| formula | space group | theory | Tc within anisotropic Migdal-Eliashberg theory at the r2SCAN level [K] | expt. |
|---|---|---|---|---|
| B$_{4}$Ir$_{4}$Sr | P4$_{2}$/n | anisotropic Eliashberg theory in r2SCAN | 3.7 | - |
| ErCoIn5 | P4/mmm | anisotropic Eliashberg theory in r2SCAN | 0.0 | - |
| HfHg | P4/nmm | anisotropic Eliashberg theory in r2SCAN | 4.6 | - |
| Ru$_{2}$TaTi | Fm$\bar{3}$m | anisotropic Eliashberg theory in r2SCAN | 7.6 | - |
| ordered Zr$_{0.25}$Ti$_{0.75}$N | R$\bar{3}$m | anisotropic Eliashberg theory in r2SCAN | 12.3 | - |
| Ti6N5 | C2/m | anisotropic Eliashberg theory in r2SCAN | 3.5 | - |
| BW$_{2}$ | I4/m | anisotropic Eliashberg theory in r2SCAN | 5.9 | BW2 (I4/mcm): superconducting temperature 3.1 K |